Within PBEsol, HgZnSn2Sb4 in Ama2, #40 is found to have a volume of 33 Å³/atom.
Within OFR2, GaAl3N2P2 in P3m1, #156 (+1.5% biaxial strain in the (11-20) plane) is found to have a volume of 16 Å³/atom.